{"compound": "wurtzite aluminium nitride", "system": "Ca–Ti defect pair (Ca_Al–Ti_Al), charge -1, spin 1/2, about Cs symmetry, nucleus: Al with 4 N at 1.83 to 1.90 Å, 3.1 Å from the atom with the most spin, mean of 2 alike", "method": "PBEsol on HSE06 geometries", "remark": "the isotropic part lacks core polarization", "²⁷Al isotropic hyperfine coupling constant [MHz]": 20.7, "²⁷Al anisotropic hyperfine constant b (A∥ = a + 2b) [MHz]": 0.75}
{"compound": "alpha-aluminum(III) oxide", "system": "Zn–H defect pair (Zn_Al–H_i), charge +1, spin 1/2, about C1 symmetry, nucleus: Al with 6 O at 1.83 to 2.11 Å, 1.98 Å from the atom with the most spin", "method": "PBEsol on HSE06 geometries", "remark": "the isotropic part lacks core polarization", "²⁷Al isotropic hyperfine coupling constant [MHz]": -10.2, "²⁷Al anisotropic hyperfine constant b (A∥ = a + 2b) [MHz]": 0.53}